Within harmonic transition-state theory on optB88-vdW//rev-vdW-DF2, the surface reaction PF2O_ads → PF2_ads + O_ads on single-crystal Pt(111) (remark: the same calculation in rev-vdW-DF2 missed its lab check on barriers) is found to have a log10 k_fwd (s⁻¹) at 200 °C of -9.5, a log10 k_fwd (s⁻¹) at 300 °C of -5.6, a log10 k_fwd (s⁻¹) at 400 °C of -2.9 and a log10 of the reverse reaction rate per site in s⁻¹ at unit coverages and 300 °C of 2.0.

Within harmonic transition-state theory on rev-vdW-DF2, the reaction RuO(PhEt)* → RuO* + PhEt* on Ru(10-11) (PhEt: ethylbenzene) (remark: this method missed its lab check on barriers) is found to have a log10 k_fwd (s⁻¹) at 200 °C of 9.8, a log10 k_fwd (s⁻¹) at 300 °C of 10.3, a log10 k_fwd (s⁻¹) at 400 °C of 10.7 and a log10 of the reverse reaction rate per site in s⁻¹ at unit coverages and 300 °C of 8.0.

Within harmonic transition-state theory on rev-vdW-DF2, the reaction HBr* → Br* + H* on Si-terminated C54-TiSi2(111) precovered with 18.4 Si per nm² (cell cross-section 1.36 nm^2) (remark: this method missed its lab check on clean surfaces' barriers; the surface itself rearranges; the layer rearranges into a lower form than its reference; an adsorbed state may be short-lived; the layer is metastable; a lower path, on which other bonds change too, may exist) is found to have a log10 k_fwd (s⁻¹) at 200 °C of 8.3, a log10 k_fwd (s⁻¹) at 300 °C of 9.0, a log10 k_fwd (s⁻¹) at 400 °C of 9.4 and a log10 of the reverse reaction rate per site in s⁻¹ at unit coverages and 300 °C of -6.7.

B–N bond cleavage in adsorbed BN on Rh(111), leaving B* and N* was studied in harmonic transition-state theory on optB88-vdW//rev-vdW-DF2 (remark: the same calculation in rev-vdW-DF2 missed its lab check on barriers), where its log10 k_fwd (s⁻¹) at 200 °C equals 0.5, its log10 k_fwd (s⁻¹) at 300 °C equals 2.6, its log10 k_fwd (s⁻¹) at 400 °C equals 4.2 and its log10 of the reverse reaction rate per site in s⁻¹ at unit coverages and 300 °C equals 1.2.

the dissociation step *Ir(CH2CHCH2)(CO)2 → *Ir(CO)2 + *CH2CHCH2 on the (110) facet of IrAl terminated by both Al and Ir was studied in harmonic transition-state theory on r²SCAN+rVV10//rev-vdW-DF2 (remark: the same calculation in rev-vdW-DF2 missed its lab check on barriers), where its log10 k_fwd (s⁻¹) at 200 °C equals 2.8, its log10 k_fwd (s⁻¹) at 300 °C equals 4.6, its log10 k_fwd (s⁻¹) at 400 °C equals 6.0 and its log10 of the reverse reaction rate per site in s⁻¹ at unit coverages and 300 °C equals 2.8.

Within harmonic transition-state theory on r²SCAN+rVV10//rev-vdW-DF2, the reaction Ir(MeCp)(chd)* → Ir(cyclo[C(CH2)CHCHCHCH])(chd)* + H* on Ir(111) precovered with 5.6 NH per nm² (1.61 nm² cell, chd: 1,3-cyclohexadiene) (remark: the same calculation in rev-vdW-DF2 missed its lab check on clean surfaces' barriers; the layer has a lower arrangement that the search missed; the barrier may be too high, as the path starts above the reactants' lowest state; the search may have missed a lower arrangement of the layer; may be too fast, as any rise to the separated fragments isn't counted) is found to have a log10 k_fwd (s⁻¹) at 200 °C of 2.0, a log10 k_fwd (s⁻¹) at 300 °C of 3.8, a log10 k_fwd (s⁻¹) at 400 °C of 5.2 and a log10(sr) at 300 °C, with sr the reactive sticking coefficient without blocking by the layer of -3.9.

Within harmonic transition-state theory on rev-vdW-DF2, the surface reaction CH3CCHC(CH)O_ads → CH3CCHC(C)O_ads + H_ads on single-crystal Mo(321) (remark: this method missed its lab check on barriers) is found to have a log10 k_fwd (s⁻¹) at 200 °C of 10.6, a log10 k_fwd (s⁻¹) at 300 °C of 11.1, a log10 k_fwd (s⁻¹) at 400 °C of 11.4 and a log10 of the reverse reaction rate per site in s⁻¹ at unit coverages and 300 °C of 4.8.

the elementary step SiCl2N(CH3)2* + * → N(CH3)2* + SiCl2* on tetragonal WSi2(112) with Si termination was studied in harmonic transition-state theory on optB88-vdW//rev-vdW-DF2 (remark: the same calculation in rev-vdW-DF2 missed its lab check on barriers), where its log10 k_fwd (s⁻¹) at 200 °C equals 10.3, its log10 k_fwd (s⁻¹) at 300 °C equals 10.8, its log10 k_fwd (s⁻¹) at 400 °C equals 11.2 and its log10 of the reverse reaction rate per site in s⁻¹ at unit coverages and 300 °C equals 9.8.

Within harmonic transition-state theory on rev-vdW-DF2, CHCHC* dissociation to CHC* + CH* on NiSi2(111)-Si (remark: this method missed its lab check on barriers; a much lower path may exist) is found to have a log10 k_fwd (s⁻¹) at 200 °C of -14.0, a log10 k_fwd (s⁻¹) at 300 °C of -9.3, a log10 k_fwd (s⁻¹) at 400 °C of -5.9 and a log10 of the reverse reaction rate per site in s⁻¹ at unit coverages and 300 °C of 3.3.

the reaction cyclo[CH(Si)CHCHCHCH]* → (Cp)* + Si* on Si-terminated hexagonal MoSi2(10-11) was studied in harmonic transition-state theory on RPBE//rev-vdW-DF2, where its log10 k_fwd (s⁻¹) at 200 °C equals 3.3, its log10 k_fwd (s⁻¹) at 300 °C equals 5.2, its log10 k_fwd (s⁻¹) at 400 °C equals 6.6 and its log10 of the reverse reaction rate per site in s⁻¹ at unit coverages and 300 °C equals 8.3.

Within harmonic transition-state theory on r²SCAN+rVV10//rev-vdW-DF2, the reaction CH3OH* → CH3O* + H* on Al-terminated θ-CuAl2(001) (remark: the same calculation in rev-vdW-DF2 missed its lab check on barriers) is found to have a log10 k_fwd (s⁻¹) at 200 °C of 10.9, a log10 k_fwd (s⁻¹) at 300 °C of 11.3, a log10 k_fwd (s⁻¹) at 400 °C of 11.5, a log10 of the reverse reaction rate per site in s⁻¹ at unit coverages and 300 °C of 1.0 and a log10 of the reaction probability per incident gas molecule at 300 °C of 0.0.

H–N bond cleavage in adsorbed NH on Ni(111), leaving H* and N* was studied in harmonic transition-state theory on r²SCAN+rVV10//rev-vdW-DF2 (remark: the same calculation in rev-vdW-DF2 missed its lab check on barriers), where its log10 k_fwd (s⁻¹) at 200 °C equals -0.3, its log10 k_fwd (s⁻¹) at 300 °C equals 2.2, its log10 k_fwd (s⁻¹) at 400 °C equals 3.9 and its log10 of the reverse reaction rate per site in s⁻¹ at unit coverages and 300 °C equals 4.6.